{"formula": "low-density amorphous InGaZnO4 (5.24 g/cm³)", "case": "H atom (neighbours Zn at 1.79 Å (which has 3 O), In at 1.86 Å (5 O); nearest O at 2.60 and 2.64 Å) at interstitial H (charge -1; as H on metal; nearest metals Zn at 1.8 Å, In at 1.9 Å, In at 2.8 Å, Ga at 2.8 Å and In at 3.1 Å)", "xc": "DFT (r2SCAN)", "remark": "such values missed their lab check, which had only other elements; a learned potential made the glass; usually not the lowest form at this charge", "quadrupole coupling C_Q of ²H [MHz]": 0.053, "field-gradient asymmetry η": 0.18}